Simulation summary

[GGA-PBEsol] tetragonal ordered RbCl0.8I0.2 (100) surface (I4/mmm), 9.6 Å film: electron affinity (EA) = 1.55 eV
[WC] Hf3S3Se2Te, neutral hafnium monovacancy (VHf) (next to 5 S and 1 Se) in a sheet, 27-atom cell, from the pure elements (remark: doubtful: it includes the strain energy of another functional's geometry): formation enthalpy = 6.35 eV
[HSE] monoclinic ordered K2PdTe0.5Se1.5 (Cm): compression modulus = 27 GPa
[r²SCAN] NbNiAl2 (I-4m2), (100) surface, 3.8 Å film: γ_surf = 1.84 J/m2
[PET-OMat-S (machine-learned potential)] monoclinic Cd7SSe2Te4 (Cm), mercury incorporated on the cadmium sublattice (HgCd) (site 4 of 7), 1 in 14: substitution energy E_sub = 0.87 eV
[r²SCAN] monoclinic Sc4GeS2 (P21/m): length of lattice vector a = 3.734 angstrom, b lattice parameter = 12.18 angstrom, cell parameter along the c axis = 6.264 angstrom
[HSE] trigonal ordered Cd0.25Zn0.75S0.5Te0.5 (11-20) surface (P3m1), 10.3 Å film: computed band-gap energy = 2.32 eV
[r²SCAN] Mg2LaPt (Cmcm), Li substituting for Mg, 1 in 12: substitution energy E_sub = 0.38 eV
[GGA-PBEsol] monoclinic Sn3PbO8 (Pm): V/N = 12.1 Å3/atom
[r²SCAN] trigonal Sc3HfC2Sb2 (P3m1), zirconium incorporated on the scandium sublattice (ZrSc) (site 2 of 3), 1 in 12: density of states within about 0.4 eV of the Fermi energy = 0.442 states/eV per atom
[r²SCAN+rVV10] rhombohedral TiNb2Ru4Al (R-3m): density of states within about 0.4 eV of the Fermi energy = 0.524 states/eV per atom
[HISS] Bi2Sb4Se4Te5 (Cm), sheet, 1 layer: computed band-gap energy = 0.98 eV
[r²SCAN+SOC] orthorhombic Zn3Se2Te (C222), neutral zinc monovacancy (VZn) (next to 3 Se and 1 Te), 24-atom cell, from the pure elements (remark: doubtful: it includes the strain energy of another functional's geometry): formation enthalpy = 3.02 eV
[HSE] VPdS2 (P-6m2), (11-20) surface, 6.1 Å film: density of states within about 0.2 eV of the Fermi energy = 0.316 states/eV per atom
[HSE] tetragonal BeAg2SnSe4 (100) surface (I-4), 14.7 Å film: computed band-gap energy = 0.00 eV
[r²SCAN] monoclinic Mg5In2Ga (C2/m), neutral interstitial magnesium (Mg_i), 32-atom cell: largest displacement magnitude among host-lattice atoms = 2.784 angstrom
[HSEsol] tetragonal YZnSn2 (100) surface (P4/nmm), 4.3 Å film: work function = 4.24 eV
[SCAN+rVV10] orthorhombic CaMgIn (Pnma) (remark: doubtful: it includes the strain energy of another functional's geometry): formation energy = -0.46 eV per atom
[GGA-PBEsol] monoclinic Ca4O3F2 (001) surface (C2/m), 14.3 Å film: electron affinity (EA) = 1.18 eV
[PET-OMAD-S (machine-learned potential)] rhombohedral Pb2CdSnSe4 (11-20) surface (R3m), 8.4 Å film: γ_surf = 0.29 J/m2
[HSE] monoclinic CuInGa3 (010) surface (P21/m), 5.8 Å film (remark: doubtful: it includes the strain energy of another functional's geometry): γ_surf = 0.66 J/m2
[r²SCAN] orthorhombic BaCaZnS3 (Cmcm), neutral calcium-on-barium antisite (CaBa), 36-atom cell: computed widest band gap in the vicinity of the Fermi level = 2.591 eV, computed HOMO-LUMO energy gap ΔEHL = 2.591 eV
[HSE06+D3(BJ)] trigonal Nb3TeI7 (P3m1), freestanding sheet, 3 layers (remark: doubtful): electron affinity (EA) = 3.84 eV
[GGA-PBEsol] orthorhombic GaSc2N3 (Imm2) (remark: doubtful: it relaxed to a cell whose proportions differ from the given one's by over 8%): computed band-gap energy = 2.67 eV
[PBEsol+SOC] UNCl (P4/nmm), (100) surface, 7.6 Å film: γ_surf = 0.98 J/m2
[r²SCAN+rVV10] TiRu3Al2 (Cmmm), (010) surface, 6.3 Å film: γ_surf = 2.62 J/m2
[r²SCAN] cubic ordered Hf0.25Zr0.75P (Pm-3m), antimony incorporated on the phosphorus sublattice (SbP) (next to 2 Hf and 4 Zr), 1 in 16: density of states within about 0.4 eV of the Fermi energy = 0.438 states/eV per atom
[LDA] tetragonal Zr2Co2Au (100) surface (P4/mbm), 6.9 Å film (remark: doubtful: it includes the strain energy of another functional's geometry): γ_surf = 2.53 J/m2
[GGA-PBEsol] SrFe2OS2 (Pmmn), Ga substituting for Fe, 25% Ga (remark: not the ground state): density of states within about 0.4 eV of the Fermi energy = 0.537 states/eV per atom, near-EF spin polarization = -54.56 %, net spin magnetisation per cell = 10.76 μB, largest single-site spin moment (m_max) = 2.988 μB
[rev-vdW-DF2+SOC] trigonal Ba2NiF6 (P-3m1): net magnetic moment μ = 0.22 μ_B/atom
[r²SCAN+D3(BJ)] monoclinic TiNbI6 (C2/m): length of lattice vector a = 7.187 angstrom, b lattice parameter = 12.45 angstrom, cell parameter along the c axis = 6.333 angstrom, ρ = 5.288 g/cc, mean nearest-neighbor separation = 2.817 angstrom, average distance between Ti and its 8 nearest neighbours = 2.905 angstrom
[PET-OMat-S (machine-learned potential)] monoclinic ordered Ag3PTe3.5S0.5 (Pm): transverse sound velocity vt of the polycrystalline aggregate = 1.446 km s⁻¹, elastic-constant Debye temperature TD = 156.1 K